First-principles data

At the DFT (PBEsol) level, vanadium atoms randomly occupying aluminum lattice sites in NiAl (#221) (defect site fraction 2.8/100 overall, 6% on Al sites, spin-polarized with FM initial guess) shows an atomic RMSD from ideal lattice sites of 0.02 Å and a maximum principal strain across cells, referenced to the volume-matched perfect crystal, with an uncertainty of up to 2 percentage points of 0.3 %.

At the DFT (PBEsol) level, a random distribution of W on the Ru sublattice of Ru (#194) (concentration of 6.2 per 100 host sites) shows an atomic RMSD from ideal lattice sites of 0.02 Å and a maximum principal strain across cells, referenced to the volume-matched perfect crystal, with an uncertainty of up to 2 percentage points of 0.1 %.

At the DFT (PBEsol) level, randomly distributed Si vacancies in Co2Si (#62) (defect site fraction 6.2/100 overall, 19% on Si sites, spin-polarized with FM initial guess) (remark: not fully relaxed) shows an atomic RMSD from ideal lattice sites of 0.17 Å and a maximum principal strain across cells, referenced to the volume-matched perfect crystal, with an uncertainty of up to 2 percentage points of 2.0 %.

According to DFT (PBEsol), anti-site disordering in CoSi2 (#225) (LRO parameter η = 0.50 (η = 1 perfectly ordered, η = 0 random), spins initialized parallel) (remark: the lattice partly rebuilt itself on relaxing; a cell changed shape, which a film might not allow; not fully relaxed) has an atomic RMSD from ideal lattice sites of 0.56 Å and a maximum principal strain across cells, referenced to the volume-matched perfect crystal, with an uncertainty of up to 2 percentage points of 3.1 %.

At the DFT (PBEsol) level, randomly placed In atoms on Cu sites in Cu (Fm-3m) (25.0 per 100 lattice sites) (remark: the lattice partly rebuilt itself on relaxing; a cell changed shape, which a film might not allow) shows an atomic RMSD from ideal lattice sites of 0.76 Å and a maximum principal strain across cells, referenced to the volume-matched perfect crystal, with an uncertainty of up to 2 percentage points of 13.9 %.

According to DFT (PBEsol), randomly placed Cu vacancies in Cu2Al3 (P-3m1) (6.0 per 100 lattice sites, or 15% of the Cu sites) has an atomic RMSD from ideal lattice sites of 0.12 Å and a maximum principal strain across cells, referenced to the volume-matched perfect crystal, with an uncertainty of up to 2 percentage points of 0.5 %.

At the DFT (PBEsol) level, a random distribution of Ru on the Ti sublattice of TiSi2 (#70) (2.9 defects per 100 lattice sites, i.e. 9% of the Ti sublattice) shows an atomic RMSD from ideal lattice sites of 0.03 Å and a maximum principal strain across cells, referenced to the volume-matched perfect crystal, with an uncertainty of up to 2 percentage points of 0.3 %.

According to DFT (PBEsol), anti-site disordering in Ru2Al3 (#139) (LRO parameter η = 0.90 (η = 1 perfectly ordered, η = 0 random), spins initialized parallel) (remark: relaxed without spin) has an atomic RMSD from ideal lattice sites of 0.11 Å and a maximum principal strain across cells, referenced to the volume-matched perfect crystal, with an uncertainty of up to 2 percentage points of 1.3 %.

According to DFT (PBEsol), a random distribution of F on the Si sublattice of NiSi (#62) (12.0 defects per 100 lattice sites, i.e. 24% of the Si sublattice) (remark: the lattice partly rebuilt itself on relaxing; a cell changed shape, which a film might not allow; not fully relaxed) has an atomic RMSD from ideal lattice sites of 0.38 Å and a maximum principal strain across cells, referenced to the volume-matched perfect crystal, with an uncertainty of up to 2 percentage points of 7.3 %.

At the DFT (PBEsol) level, randomly placed interstitial O atoms in Mo3Al (Pm-3n) (3.1 per 100 lattice sites) shows an atomic RMSD from ideal lattice sites of 0.09 Å, a maximum principal strain across cells, referenced to the volume-matched perfect crystal, with an uncertainty of up to 2 percentage points of 0.4 %, a mean number of aluminum neighbours around an interstitial of 1 and a mean number of molybdenum neighbours around an interstitial of 3.1.